Crystal & Symmetry & Theory & Result & measured \\
\hline
rhombohedral Hf3Nb2N4 & R-3m & r2SCAN & energy of formation -1.6 eV/atom & - \\
LiMn3O4 & P-4m2 & r2SCAN & density 5.04 g/cm³; energy above competing phases 28 meV/atom; cohesive energy 4.84 eV/atom; states at Fermi level 0.19 per eV per atom & - \\
cubic W3Be & Pm-3n & PBE & density 16.00 g/cm³; energy above competing phases 242 meV/atom; cohesive energy 7.10 eV/atom; states at Fermi level 0.36 per eV per atom & - \\
tetragonal strontium fluoride & P42/mnm & HSE06 & calculated least direct gap 8.38 eV; density 3.55 g/cm³; energy above competing phases 96 meV/atom & SrF2 (fluorite, Fm-3m): density = 4.24 g/cm³ \\
tetragonal Y2Au2Sn & P4/mbm & r2SCAN & density 9.79 g/cm³; cohesive energy 4.59 eV/atom; states at Fermi level 0.358 per eV per atom & - \\
KNi4Te2Se2 & I4/mmm & r2SCAN & volume 21 Å³/atom & - \\
calomel (mercurous chloride) & - & HSE06 & calculated band gap 3.4 eV & band gap = 3.5 eV \\
rhombohedral SrMgHf2O6 & R3 & PBE0 & calculated least direct gap 7.03 eV; density 7.37 g/cm³; energy above competing phases 82 meV/atom & - \\